Formula; Symmetry; System; Method; Result; expt.
trigonal SiBi4Te7; P-3m1; -; GFN1-xTB (tight binding); lowest zone-center optical phonon frequency (negative if imaginary) -190.8 1/cm; -
monoclinic Pb2LaTaO6; C2/m; -; hybrid DFT (HSE06); conduction-band effective mass 0.36 mₑ; -
KNbO3; Pm-3m; +3% uniaxial strain along [001]; DD-PBE0; theoretical bandgap energy 2.62 eV; -
monoclinic Pb3Ge5Se2Te6; Cm; uniaxially strained by +1% along [100]; DFT (r2SCAN); conduction-band effective mass 0.40 mₑ; -
monoclinic antimony(III) iodide; C2/m; -; DFT (r2SCAN); theoretical E_g^dir 2.125 eV; SbI3 (R-3): band gap = 2.3 eV
NbTiSe4; Cmmm; -; OFR2; volume 22.6 Å^3/atom; -
Pd20AgAu3; I4/mmm; -; hybrid DFT (HSE06); theoretical bandgap energy 0.00 eV; -
orthorhombic SnI3F; Pnma; at 4.5 GPa; PET-OMat-S+D3(BJ) (machine-learned potential); volume 29.1 Å^3/atom; -
tetragonal CsLi2Br3; P-4m2; -; DFT (LDA); "hole conductivity effective mass (directional harmonic mean) 1.254 mₑ; arithmetic mean of the Voigt and Reuss shear moduli 9.62 GPa; Young's modulus (Voigt–Reuss–Hill average) 25.39 GPa; elastic tensor component C11 37.04 GPa; elastic tensor component C12 13.68 GPa"; -
Fe2InS2; I4/mmm; -; PET-OMat-S (machine-learned potential); "arithmetic mean of the Voigt and Reuss shear moduli 16.11 GPa; Young's modulus (Voigt–Reuss–Hill average) 43.48 GPa; elastic tensor component C11 118.4 GPa; elastic tensor component C12 75.82 GPa; elastic tensor component C13 36.51 GPa; elastic tensor component C33 33.53 GPa"; -
triclinic C4Cl4S3; P-1; -; HSE06+D3; theoretical E_g^dir 3.345 eV; -
orthorhombic InGaO3; Cmc2_1; -1% (010) biaxial strain; HSE06+D3; "longest In bond length in the first coordination shell 2.266 Å; relative change in the (010) interplanar spacing 1.052 %"; -
PbMn2F6; P-31m; spins alternating (11-20) planes; LAK; theoretical bandgap energy 3.01 eV; -
Mg2Zn4Se5Te; Cm; -1% biaxial strain in the (100) plane; M11; theoretical E_g^dir 7.132 eV; -
rhombohedral CsKInBi; R3m; -; PET-OMAD-S (machine-learned potential); volume 42.4 Å^3/atom; -
tetragonal Ca2Ag8BiSb; P-4m2; under +2.25% shear between [100] and [001]; MACE-MPA-0 (machine-learned potential); "energy difference ΔE with respect to the unstrained lattice 0.764 meV per atom; shear stress 0.493 GPa"; -